{"compound": "hexagonal Hf₅Hg₄N₄", "space_group": "P6̄m2", "method": "r²SCAN", "density [g/cm³]": 13.81, "energy relative to competing phases [meV per atom]": 45, "atomisation energy per atom [eV per atom]": 5.23, "Fermi-level density of states [per eV per atom]": 0.29}
{"compound": "orthorhombic AsHf₂Si₂Te", "space_group": "Pmna", "method": "r²SCAN", "density [g/cm³]": 8.92, "atomisation energy per atom [eV per atom]": 5.27, "Fermi-level density of states [per eV per atom]": 0.316}
{"compound": "tetragonal MgPd₇Si₂", "space_group": "I4/mmm", "method": "r²SCAN", "density [g/cm³]": 8.99, "energy relative to competing phases [meV per atom]": 14, "atomisation energy per atom [eV per atom]": 4.61, "Fermi-level density of states [per eV per atom]": 0.24}
{"compound": "YSi2", "space_group": "Cmcm", "method": "r²SCAN", "density [g/cm³]": 3.97, "energy relative to competing phases [meV per atom]": 131, "atomisation energy per atom [eV per atom]": 5.00, "Fermi-level density of states [per eV per atom]": 0.44, "expt.": "YSi2 (orthorhombic, Imma): density = 4.501 g/cm³ (X-ray)"}